First-principles data

In experiments on Cu2HgSiTe4 (tetragonal, I-42m), the density is 6.5416 g/cm³ (calculated from X-ray cell). r2SCAN+rVV10 gives Cu2HgSiTe4 (Pnma) a theoretical density of 6.50 g/cm^3, an energy above the convex hull of competing phases of 32 meV per atom and a cohesive energy of 3.08 eV atom⁻¹.
HSE06 with spin-orbit coupling gives CaLu2ZrTe6 (C2/m) a theoretical energy band gap of 0.82 eV.
r²SCAN gives AgCsS2TeU (Cmcm) a volume per atom of 32.6 Å^3/atom.
r²SCAN gives MgCdZn2Te4 (I-42m) a formation energy from the elements of -0.68 eV atom⁻¹.
r²SCAN gives Na14Cd3Sb4O20 (P1) a bulk modulus B_0 of 86 GPa.
r²SCAN gives Al8Co16Mn7Y (Fm-3m) a bulk modulus B_0 of 163 GPa.
HSE gives Cu2KNaSe2 (P-3m1) a theoretical energy band gap of 1.23 eV.
r²SCAN gives BeO4Rh2 (100) (Fd-3m) a specific surface energy of 1.88 J m-2.
r²SCAN predicts that Ge4SbTeZr3 (001) (Amm2) (remark: on the first side of (001), next to Te and Zr) has a ΔE‡_diss from H2(g) (r²SCAN) of 1.92 eV and an E_TS(H2 dissociation, r²SCAN) of 1.92 eV.
r2SCAN+U gives O30PoW9 (P-1) a magnetization M of 0.00 μB/atom.
r²SCAN gives the (10-10) surface of Ba3NiRu2O9 (P63/mmc) (on: cation) a ΔE_ads(H2O) at a metal/metalloid cation site of -0.87 eV, a ΔE_ads(NH3) at a metal/metalloid cation site of -0.60 eV and an adsorption energy difference (H2O minus NH3) at a metal or metalloid cation site of -0.27 eV.
r²SCAN gives BeLi2Pd2 (001) (Immm) a specific surface energy of 0.69 J m-2.